Computed values

tetragonal FeSiO$_4$ (space group I$\bar{4}$, no. 82) | r2SCAN+U | density: 2.84 g/cm³
cubic FeCo$_2$As (space group Fm$\bar{3}$m, no. 225) | DFT-r2SCAN | theoretical band gap: 0.00 eV